{"compound": "Au1 Sb1(110) surface", "space_group": "Fm-3m", "method": "r²SCAN+rVV10", "E_surf [J/m2]": 0.8}
{"compound": "H1 O4 P1 Sn1(010) surface", "space_group": "P21/c", "method": "r²SCAN+rVV10", "E_surf [J/m2]": 0.3}